Simulation summary

DD-RSH-CAM run on ordered In0.5Al0.5P (P-4m2, no. 115), vanadium-for-Al substitution (remark: this method missed its lab check) finished: highest stable charge q = 0.00 e, minimum stable charge q_min = -1 e
DD-RSH-CAM run on zinc blende cadmium(II) telluride (F-43m, no. 216), Na-for-Cd substitution (NaCd) (remark: a lower state may be missing; a charge may not be stable; a further charge may be stable; this method missed its lab check) finished: highest stable charge q = 1 e, minimum stable charge q_min = -1 e
r²SCAN with HSE06 band edges run on MgAl2O4 spinel (Fd-3m), interstitial Ta (remark: a lower state may be missing) finished: highest stable charge q = 5 e, minimum stable charge q_min = -1 e
r²SCAN with HSE06 band edges run on tungstia (P21/c, no. 14), Ba-for-W substitution (BaW) (remark: a further charge may be stable) finished: highest stable charge q = 0.00 e, minimum stable charge q_min = -4 e
DD-RSH-CAM run on luzonite Ga0.75Al0.25As (P-43m, no. 215), Co-for-Ga substitution (CoGa), an ordered alloy (remark: a further charge may be stable; this method missed its lab check) finished: highest stable charge q = 0.00 e, minimum stable charge q_min = -1 e
DD-RSH-CAM run on ordered ZnSe0.25S0.75 (P-43m, no. 215), Re-for-Zn substitution (ReZn), an ordered alloy finished: highest stable charge q = 3 e, minimum stable charge q_min = -1 e
DD-RSH-CAM run on zinc blende ZnS, Te-for-S substitution (TeS) finished: highest stable charge q = 1 e, minimum stable charge q_min = 0.00 e
HSE06 run on ordered Ga0.875Al0.125As (F-43m, no. 216), Cr interstitial (Cr_i), an ordered alloy (remark: a lower state may be missing; a further charge may be stable; this method missed its lab check) finished: highest stable charge q = 1 e, minimum stable charge q_min = 0.00 e
HSE06 run on Aurivillius-phase strontium bismuth tantalum oxide (Cmc21, no. 36), K interstitial (K_i) (remark: a lower state may be missing; this method missed its lab check) finished: highest stable charge q = 1 e, minimum stable charge q_min = 0.00 e
HSE06 run on ordered Ga0.5Al0.5Sb (P-4m2, no. 115), Ir-for-Al substitution (IrAl), an ordered alloy (remark: a lower state may be missing) finished: highest stable charge q = 1 e
DD-RSH-CAM run on wurtzite CdS (P63mc), Ba on Cd's site (remark: a further charge may be stable) finished: highest stable charge q = 1 e, minimum stable charge q_min = 0.00 e
r²SCAN with HSE06 band edges run on ordered In0.25Al0.75P (P-43m, no. 215), Sn-for-In substitution (SnIn), an ordered alloy (remark: a further charge may be stable; this method missed its lab check) finished: highest stable charge q = 1 e, minimum stable charge q_min = 0.00 e
r²SCAN with HSE06 band edges run on rhombohedral yttrium oxide fluoride (R-3m, no. 166), Fe-for-Y substitution (FeY) (remark: the carriers may be the host's own; a charge may not be stable; this method missed its lab check) finished: highest stable charge q = 3 e
r²SCAN+rVV10 with HSE06 band edges run on rhombohedral indium(II) selenide, Ni interstitial (Ni_i) (remark: a lower state may be missing; a further charge may be stable) finished: highest stable charge q = 1 e, minimum stable charge q_min = 0.00 e
DD-RSH-CAM run on ordered AlSb0.125As0.875 (F-43m, no. 216), Fe interstitial (Fe_i), an ordered alloy (remark: a lower state may be missing; a further charge may be stable; this method missed its lab check) finished: highest stable charge q = 2 e, minimum stable charge q_min = 0.00 e
HSE06 run on ordered InAs0.25P0.75 (P-43m, no. 215), Au interstitial (Au_i), an ordered alloy (remark: a lower state may be missing; this method missed its lab check) finished: highest stable charge q = 1 e, minimum stable charge q_min = 0.00 e